{"compound": "tetragonal NbAl3 (niobium trialuminide)", "space_group": "I4/mmm, No. 139", "system": "P interstitial defect (P_i), most stable site, P next to 5 Al and 3 Nb, host Al displaced off the lattice sites, P taken from PH3 with release of H2", "method": "PBEsol on rescaled r²SCAN geometries", "remark": "not checked against measurements", "solution energy E_sol excluding zero-point energy [eV]": 3.79, "solution energy E_sol with r²SCAN ZPE [eV]": 3.63}
{"compound": "interstitially incorporated V in amorphous Ti38B25N37", "system": "relaxed from the largest voids, mean over sites", "method": "DFT (r2SCAN)", "remark": "not checked against measurements; a learned potential made the glass; the glass settled further at some sites", "dissolution energy relative to bulk V [eV]": -0.71}
{"compound": "trigonal W2C (tungsten semicarbide)", "space_group": "P-31m, No. 162", "system": "Cl interstitial defect (Cl_i), most stable site, Cl next to 8 C and 6 W, Cl taken from HCl with release of H2", "method": "r²SCAN+rVV10 on rescaled r²SCAN geometries", "remark": "not checked against measurements", "solution energy E_sol excluding zero-point energy [eV]": 6.05, "solution energy E_sol with r²SCAN ZPE [eV]": 6.05}
{"compound": "trigonal V2N (divanadium nitride)", "space_group": "P-31m, No. 162", "system": "Os replacing N (Os_N), the lowest of the inequivalent sites, rich limits set by the pure elements or spontaneous vacancies, ignoring other compounds", "method": "optB86b-vdW on r²SCAN geometries", "remark": "not checked against measurements", "defect formation energy of dissolved Os, V-rich chemical potentials, bulk Os reference [eV]": 3.90, "defect formation energy of dissolved Os, N-rich chemical potentials, bulk Os reference [eV]": 7.18}
{"compound": "an extra Li atom in amorphous W36Si14N50", "system": "relaxed from the largest voids, mean over sites", "method": "PBEsol on r²SCAN geometries", "remark": "not checked against measurements; a learned potential made the glass; an estimate, as the glass settled further at some sites", "dissolution energy relative to bulk Li [eV]": -1.73}
{"compound": "hexagonal Zr (zirconium)", "space_group": "P6_3/mmc, No. 194", "system": "substitutional Be (BeZr)", "method": "RPBE on r²SCAN geometries", "remark": "not checked against measurements", "dissolution energy of Be, referenced to bulk Be [eV]": 0.76}
{"compound": "hexagonal Hf (hafnium)", "space_group": "P6_3/mmc, No. 194", "system": "substitutional In (InHf)", "method": "optB86b-vdW on r²SCAN geometries", "remark": "not checked against measurements", "dissolution energy of In, referenced to bulk In [eV]": -0.35}
{"compound": "orthorhombic RhSi (rhodium silicide)", "space_group": "Pnma, No. 62", "system": "Sc replacing Rh (ScRh), rich limits set by the pure elements or spontaneous vacancies, ignoring other compounds", "method": "DFT (r2SCAN)", "remark": "not checked against measurements", "defect formation energy of dissolved Sc, Rh-rich chemical potentials, bulk Sc reference [eV]": 1.28, "defect formation energy of dissolved Sc, Si-rich chemical potentials, bulk Sc reference [eV]": -0.41}
{"compound": "interstitially incorporated Mg in amorphous Ta75Si25", "system": "relaxed from the largest voids, mean over sites", "method": "PBEsol on r²SCAN geometries", "remark": "not checked against measurements; a learned potential made the glass", "dissolution energy relative to bulk Mg [eV]": 2.44}
{"compound": "cubic TiC (titanium monocarbide)", "space_group": "Fm-3m, No. 225", "system": "Cr replacing Ti (CrTi), rich limits set by the pure elements or spontaneous vacancies, ignoring other compounds", "method": "PBEsol on r²SCAN geometries", "remark": "not checked against measurements", "defect formation energy of dissolved Cr, Ti-rich chemical potentials, bulk Cr reference [eV]": 0.89, "defect formation energy of dissolved Cr, C-rich chemical potentials, bulk Cr reference [eV]": 0.22}
{"compound": "interstitially incorporated In in amorphous HfO2", "system": "charge 0, mean over cells' lowest sites", "method": "DD-PBE0 on r²SCAN geometries", "remark": "not checked against measurements; a learned potential made the glass; charge or spin leaves the guest in some cells", "dissolution energy with respect to a free In atom [eV]": 0.62}
{"compound": "interstitially incorporated Y in amorphous Ta3N5", "system": "charge +3, Fermi level at mid-gap, mean over cells' lowest sites", "method": "r²SCAN+rVV10 on r²SCAN geometries", "remark": "not checked against measurements; a learned potential made the glass", "dissolution energy relative to bulk Y [eV]": -6.55, "dissolution energy with respect to a free Y atom [eV]": -10.88}
{"compound": "cubic Ni3Al (trinickel aluminide)", "space_group": "Pm-3m, No. 221", "system": "I bound to the Al vacancy, I next to 12 Ni, including the vacancy's formation, I taken from I2 gas, removed Al referred to the pure element", "method": "RPBE on rescaled r²SCAN geometries", "remark": "not checked against measurements; run without spin, though r2SCAN would give the crystal moments", "solution energy E_sol excluding zero-point energy [eV]": 3.83, "solution energy E_sol with r²SCAN ZPE [eV]": 3.85}
{"compound": "cubic AlOs", "space_group": "Pm-3m, No. 221", "system": "Ni replacing Os (NiOs), rich limits set by the pure elements or spontaneous vacancies, ignoring other compounds", "method": "DFT (r2SCAN)", "remark": "not checked against measurements", "defect formation energy of dissolved Ni, Os-rich chemical potentials, bulk Ni reference [eV]": -0.52, "defect formation energy of dissolved Ni, Al-rich chemical potentials, bulk Ni reference [eV]": -1.41}
{"compound": "cubic CoSi2 (cobalt disilicide)", "space_group": "Fm-3m, No. 225", "system": "B interstitial defect (B_i), most stable site, B takes a site of Co and pushes that atom out, B next to 8 Si, host Co displaced off the lattice sites, B taken from B2H6 with release of H2", "method": "r²SCAN+rVV10 on rescaled r²SCAN geometries", "remark": "not checked against measurements; the lowest interstitial has a host atom off its site, which may take a high barrier to reach; in the undisturbed crystal it would dissolve less, bind to vacancies much more strongly and perhaps move faster", "solution energy E_sol excluding zero-point energy [eV]": 0.72, "solution energy E_sol with r²SCAN ZPE [eV]": 0.36}
{"compound": "hexagonal AlTi2C", "space_group": "P6_3/mmc, No. 194", "system": "Re replacing Al (ReAl)", "method": "optB86b-vdW on r²SCAN geometries", "remark": "not checked against measurements", "dissolution energy of Re with elemental bulk Re and Al as reference states [eV]": 2.00}
{"compound": "amorphous phase of ZnSnO3", "system": "one H2 molecule, at one cell's lowest site, centred 2.29 Å from the nearest atom of the undisturbed glass, closest contact H to O 2.16 Å", "method": "rev-vdW-DF2 on r²SCAN+rVV10 geometries", "remark": "not checked against measurements; a learned potential made the glass; for the intact gas, which may also react with the glass; a lower site may be missing", "solution energy E_sol (gas-phase reference, negative = bound) [eV]": 0.51}
{"compound": "interstitially incorporated Be in amorphous Ru50Zr50", "system": "relaxed from the largest voids, mean over sites", "method": "PBEsol on r²SCAN geometries", "remark": "not checked against measurements; a learned potential made the glass", "dissolution energy relative to bulk Be [eV]": -0.62}
{"compound": "cubic AuAl2 (purple gold)", "space_group": "Fm-3m, No. 225", "system": "B bound to the Al vacancy, B next to 7 Al and 1 Au, one Au atom moved from its own site to a site of Al, including the vacancy's formation, B taken from B2H6 with release of H2, removed Al referred to the pure element", "method": "r²SCAN+rVV10 on rescaled r²SCAN geometries", "remark": "not checked against measurements", "solution energy E_sol excluding zero-point energy [eV]": 2.48, "solution energy E_sol with r²SCAN ZPE [eV]": 2.11}
{"compound": "titanium interstitial in hydrogenated SiCN glass, 21 at.% hydrogen", "system": "charge +4, Fermi level at mid-gap, mean over cells' lowest sites", "method": "PBEsol on r²SCAN geometries", "remark": "not checked against measurements; the glass is a bond-switching model; the guest binds to a flaw of the glass in some cells; the glass settled further in some cells", "dissolution energy relative to bulk Ti [eV]": 3.19, "dissolution energy with respect to a free Ti atom [eV]": -2.63}
{"compound": "hexagonal V2AlC (vanadium aluminum carbide)", "space_group": "P6_3/mmc, No. 194", "system": "Pd interstitial defect (Pd_i)", "method": "PBEsol on r²SCAN geometries", "remark": "not checked against measurements", "dissolution energy of Pd, referenced to bulk Pd [eV]": 2.02}
{"compound": "interstitially incorporated Y in amorphous TiB2", "system": "relaxed from the largest voids, mean over sites", "method": "PBEsol on r²SCAN geometries", "remark": "not checked against measurements; a learned potential made the glass; the glass settled further at some sites", "dissolution energy relative to bulk Y [eV]": -1.65}
{"compound": "cubic NiSi2 (nickel disilicide)", "space_group": "Fm-3m, No. 225", "system": "Ca replacing Ni (CaNi)", "method": "RPBE on r²SCAN geometries", "remark": "not checked against measurements", "dissolution energy of Ca with elemental bulk Ca and Ni as reference states [eV]": 5.15}
{"compound": "WC", "space_group": "P-6m2", "system": "interstitial Cd", "method": "PBEsol on r²SCAN geometries", "remark": "not checked against measurements; it pushes an atom of C off its site", "dissolution energy of Cd, referenced to bulk Cd [eV]": 14.11}